{"formula": "unsupported (101) thin film of I41/amd anatase TiO2 with a thickness of 6 metal-atom layers", "case": "2×1 cell, bare, 2 Dy on Ti sites and 1 O vacancy per 39 Å² cell, dopants in the outermost cation layer", "xc": "r2SCAN+rVV10", "remark": "not checked against measurements", "mean CN_eff(Dy)": 4.8, "average Dy–ligand distance in the first coordination shell [Å]": 2.223, "mean QTAIM charge of Dy [e]": 2.12, "shortest interatomic distance d(Dy–Dy) [Å]": 3.74, "closest Dy-to-O-vacancy distance [Å]": 0.66, "mean change in the vectors of bonds distant from the dopant sites [Å]": 0.02}